Hf₃Si₂ (space group P4/mbm, #127) was studied in DFT-r2SCAN, where its nearest neighbours (Si–Si) equals 2.45 Å and its nearest neighbours (Hf–Si) equals 2.72 Å.
Within DFT-r2SCAN, NbNiRuPt (space group Pmmm, #47) is found to have a volume of 14.1 Å³/atom.
Within DFT-r2SCAN, LaGa₃Ge (space group Cmcm, #63) is found to have a reflectance (450 nm) of 61 %, a reflectance (550 nm) of 65 %, a reflectance (633 nm) of 68 % and a reflectance (650 nm) of 68 %.
Within r²SCAN+U, In₂AlMoO₆ (space group R3, #146) is found to have a volume of 11.3 Å³/atom.